With MACE-MPA-0 (machine-learned potential), we obtain for CaSnTeO6 in P312 a lowest optical phonon at the zone centre (negative if imaginary) of 128.3 cm⁻¹. With DFT-PBEsol, we obtain for InGaAl5N7 in R3m a lowest optical phonon at the zone centre (negative if imaginary) of 60.98 cm⁻¹, a mean electronic relative permittivity of 5.278 and a long-wavelength refractive index (mean over directions) of 2.297. With PET-OMAD-S (machine-learned potential), we obtain for MgHg2Te3 (magnesium mercury telluride) in P-3m1, no. 164 a lowest optical phonon at the zone centre (negative if imaginary) of -28.23 cm⁻¹. Calculations on the Ni-Sn compound NiSn8 in P-62m, no. 189 with PET-OMat-S (machine-learned potential) yield a lowest optical phonon at the zone centre (negative if imaginary) of 34.43 cm⁻¹. Calculations on the Cu-Mo compound CuMo8 in I4/mmm, no. 139 with PET-OMat-S (machine-learned potential) yield a lowest optical phonon at the zone centre (negative if imaginary) of 87.10 cm⁻¹. Calculations on orthorhombic SiSe2 ((001) in-plane biaxial strain of +1.5%) with MACE-MPA-0+D3(BJ) (machine-learned potential) yield a lowest optical phonon at the zone centre (negative if imaginary) of 46.92 cm⁻¹. Calculations on Li2HgSiSe3Te in Cm, no. 8 with PET-MAD-S 1.6 (machine-learned potential) yield a lowest optical phonon at the zone centre (negative if imaginary) of 36.73 cm⁻¹. Calculations on CsTl2TaSe4 (cesium thallium tantalum selenide) in I-42m, no. 121 with GAM yield a lowest optical phonon at the zone centre (negative if imaginary) of 20.10 cm⁻¹. Calculations on TiPd3Au2 in Cmmm with PET-OMat-S (machine-learned potential) yield a lowest optical phonon at the zone centre (negative if imaginary) of 82.69 cm⁻¹. With DFT-PBEsol, we obtain for RuPt4NiGe4 (ruthenium platinum nickel germanide) in Amm2, no. 38 a lowest optical phonon at the zone centre (negative if imaginary) of 71.01 cm⁻¹. Calculations on GaIn4AsSb4 in R3m, no. 160 with PET-OMAD-S (machine-learned potential) yield a lowest optical phonon at the zone centre (negative if imaginary) of 26.80 cm⁻¹. Calculations on the Co-Au-Sn compound CoAuSn6 in R-3, no. 148 with DFT-PBEsol yield a lowest optical phonon at the zone centre (negative if imaginary) of 30.88 cm⁻¹. Calculations on LiAlS2 (lithium aluminum sulfide) in I-42d, no. 122 with DFT-r2SCAN yield a lowest optical phonon at the zone centre (negative if imaginary) of 138.3 cm⁻¹. Calculations on the Ni-Ag-Al compound NiAg3Al3 in R3m, no. 160 with PET-OMat-S (machine-learned potential) yield a lowest optical phonon at the zone centre (negative if imaginary) of 36.89 cm⁻¹. Calculations on KSrSb (potassium strontium antimonide) in P4/nmm, no. 129 with DFT-PBEsol yield a lowest optical phonon at the zone centre (negative if imaginary) of 25.90 cm⁻¹, an onset of strong absorption (10 per μm) of 1.843 eV, a reflectance at 589 nm of 32.25 %, a refractive index at 589 nm of 3.475, an extinction coefficient at 589 nm of 0.702 and a refractive index at 193 nm of 1.014. Calculations on ZrV2N (zirconium vanadium nitride) in P4/nmm, no. 129 with DFT-PBEsol yield a lowest optical phonon at the zone centre (negative if imaginary) of 98.72 cm⁻¹. With PET-OMAD-S (machine-learned potential), we obtain for Hf4ZrRh in P4/mmm a lowest optical phonon at the zone centre (negative if imaginary) of 50.70 cm⁻¹. With PET-OMat-S (machine-learned potential), we obtain for In3Al2P5 (indium aluminum phosphide) in R3m, no. 160 a lowest optical phonon at the zone centre (negative if imaginary) of 42.02 cm⁻¹. With DFT-PBEsol, we obtain for FeCo2InN (iron cobalt indium nitride) in P4/mmm, no. 123 a lowest optical phonon at the zone centre (negative if imaginary) of 160.7 cm⁻¹. Calculations on In2Ga4AlSb7 (indium gallium aluminum antimonide) in R3m, no. 160 with PET-MAD-S 1.6 (machine-learned potential) yield a lowest optical phonon at the zone centre (negative if imaginary) of 22.48 cm⁻¹. Calculations on the Ti-Zn-Ga compound TiZnGa in P6_3/mmc, no. 194 with MACE-MPA-0 (machine-learned potential) yield a lowest optical phonon at the zone centre (negative if imaginary) of 43.38 cm⁻¹. With DFT-HSE06, we obtain for the Ta-Cu compound TaCu in P2_1/m, no. 11 a lowest optical phonon at the zone centre (negative if imaginary) of 86.08 cm⁻¹. Calculations on the Ta-Nb-Ir-Ga compound Ta2NbIr3Ga3 in Amm2, no. 38 with PET-MAD-S 1.6 (machine-learned potential) yield a lowest optical phonon at the zone centre (negative if imaginary) of 66.68 cm⁻¹. With HSE06+D3(BJ), we obtain for C8H9NSe in P-1, no. 2 (external pressure of 0.5 GPa) a lowest optical phonon at the zone centre (negative if imaginary) of 50.59 cm⁻¹.